r²SCAN predicts that Zn5InTe (zinc indium telluride) (#123) has a volume of 19.5 Å3/atom. revM11 predicts that CdGaSbSe (R3m) has a theoretical band-gap energy of 4.98 eV. HSE06 predicts that intermetallic ZnNi2Ga (#123) has an elastic stiffness constant C13 of 148.2 GPa, an elastic stiffness constant C33 of 185.9 GPa, an elastic stiffness constant C44 of 104.5 GPa, a Voigt-Reuss-Hill Poisson ratio ν_VRH of 0.339, an isotropic aggregate VP of 5.212 km s⁻¹ and a transverse wave speed cT in a polycrystalline solid of 2.570 km s⁻¹. r2SCAN+rVV10 gives intermetallic Ta10VCr (#12) a volume of 17.0 Å3/atom. LDA predicts that Zn2Ga3AlO8 (zinc gallium aluminum oxide) (#166) has an electron effective mass of 0.27 m₀. r2SCAN+SOC gives cubic BaFeO3 (#221) ((111) in-plane biaxial strain of -1.2%) a theoretical band-gap energy of 0.00 eV. r2SCAN+SOC predicts that MgLaCu2 (Fm-3m) (+3.6% biaxial strain in the (111) plane, other dimensions held) has a density of states within about 0.2 eV of the Fermi energy of 0.743 states/eV per atom, a mean Fermi velocity ⟨vF⟩ of 4.201 10⁵ m/s and a mean biaxial stress (tension positive) of 3.680 GPa. r²SCAN gives Hf2PbC MAX phase ((0001) in-plane biaxial strain of -1.5%) a volume of 17.6 Å3/atom. PBEsol gives BiTaO4 (bismuth tantalum oxide) (#88) a ΔEf of -2.23 eV atom⁻¹. MGGAC predicts that Ge2BiSbSe5 (#8) has an electron effective mass of 0.17 m₀. r2SCAN+D3(BJ) gives ZrTi3F8 (zirconium titanium fluoride) (#160) a theoretical band-gap energy of 1.51 eV. optPBE-vdW predicts that RaSrSTe (#160) has an electron effective mass of 0.43 m₀.